Computed values

Formula, Symmetry, Case, Method, Remark, Result
Ir2PtNiAl4, P4mm, "Ru substituting for Ir (8-fold site), 1 in 8", MACE-MPA-0 (machine-learned potential), -, energy of substitution 0.09 eV
ordered LaIn0.25Ga0.75, No. 166, "(11-20) surface, t_film = 13.3 Å", r²SCAN, doubtful: the cell's symmetry or starting geometry may have kept it from a lower structure, density of electronic states g(E) within roughly 0.2 eV on either side of the Fermi level 0.725 states/eV per atom
MnAu14Ge, No. 38, "Mn_i[0] defect, relative to the pure elements, supercell of 32 atoms", GGA-PBEsol, -, formation energy 2.01 eV
LiTl2GaF6, No. 164, "(11-20) surface, t_film = 11.7 Å", DFT-LDA, -, ionization potential 7.59 eV
Fr5AuBr4, No. 139, "(100) surface, t_film = 10.3 Å", HISS, doubtful: it includes the strain energy of another functional's geometry, surface formation energy 0.16 J m-2
HfGeO4, I41/amd, "neutral H interstitial, 36-atom cell, from the pure elements", r²SCAN, -, formation energy 2.26 eV
Zn6S5Se, C222, "neutral S vacancy (site 1 of 3), 24-atom cell, from the pure elements", N12, doubtful: it includes the strain energy of another functional's geometry, formation energy 3.87 eV
ZnSe (zinc monoselenide), No. 136, "Sb_Se defect, on 1 of 16 sublattice sites", r²SCAN, -, "lattice parameter along the a axis 6.912 Å; c-axis lattice parameter 4.060 Å; ⟨d_NN⟩ (dopant site, 4-fold coordination) 2.580 Å; change in average atomic volume 1.411 %"
ZrNbAlC, No. 186, "Mo_Nb defect, on 1 of 8 sublattice sites", HSE12s, -, density of electronic states g(E) within roughly 0.4 eV on either side of the Fermi level 0.295 states/eV per atom
La6GeTe5, No. 12, "Br_Te defect (site 3 of 3), on 1 of 15 sublattice sites", vdW-DF, -, density of electronic states g(E) within roughly 0.4 eV on either side of the Fermi level 0.637 states/eV per atom
SrCaSeS3, Aem2, -, WC, doubtful: it includes the strain energy of another functional's geometry, formation energy from the elements -1.41 eV/atom
Sc4GeS3, No. 139, -, GGA-PBEsol, -, "C33 238.3 GPa; C44 45.89 GPa; VRH Poisson's ratio 0.236; speed of sound (longitudinal, polycrystalline) 6.789 km/s; transverse wave speed c_T in a polycrystalline solid 3.988 km/s; Debye temperature (elastic) 503.6 K"
Sc3Se, Cmcm, -, GGA-PBEsol, -, "density of electronic states g(E) within roughly 0.4 eV on either side of the Fermi level 1.052 states/eV per atom; VRH shear modulus G 44.77 GPa; modulus of elasticity (Hill average) 111.9 GPa; VRH Poisson's ratio 0.249; speed of sound (longitudinal, polycrystalline) 5.565 km/s; transverse wave speed c_T in a polycrystalline solid 3.215 km/s"
MgCuP, No. 194, -, HSE, -, C33 110.7 GPa; C44 16.06 GPa; VRH Poisson's ratio 0.351
Y5ScSb6, No. 12, "Te_Sb defect (site 2 of 2), on 1 of 18 sublattice sites", r²SCAN, -, energy of substitution -0.79 eV
ordered Ga0.75Al0.25As0.25Sb0.75, No. 1, "V_Al[0] defect, calculated in a cell of 32 atoms", r²SCAN, -, mean radial shift ⟨Δr⟩ of the defect's first neighbours (negative if inward) -0.329 Å; maximum host-atom displacement 0.353 Å
Zr4AuGa, No. 124, "Ga_i[0] defect, calculated in a cell of 24 atoms", HSE, -, density of electronic states g(E) within roughly 0.4 eV on either side of the Fermi level 0.763 states/eV per atom
HfZrCoAs, P21/m, -, r²SCAN, -, formation energy from the elements -0.81 eV/atom
NbCr2Se6, No. 12, -, r²SCAN+rVV10, -, average distance between Se and its 3 nearest neighbours 2.532 Å
RhNi3, No. 194, "(0001) surface, t_film = 4.1 Å", PBEsol+SOC, -, net magnetization 0.81 μ_B/atom
SrSc2O4 (strontium scandate), No. 227, "Cd_Sc defect, on 1 of 8 sublattice sites", PET-OMat-S (machine-learned potential), -, energy of substitution 7.48 eV
BaSr5O6, No. 12, -, GGA-PBEsol, -, bulk elastic modulus 91 GPa
PbZnSeTe, -, sheet, r²SCAN, doubtful, electron affinity (EA) 4.25 eV
Ni6In2SnSb, P-6m2, -, PET-OMat-S (machine-learned potential), -, "C44 44.51 GPa; VRH Poisson's ratio 0.332; speed of sound (longitudinal, polycrystalline) 4.618 km/s; transverse wave speed c_T in a polycrystalline solid 2.317 km/s; Debye temperature (elastic) 308.1 K"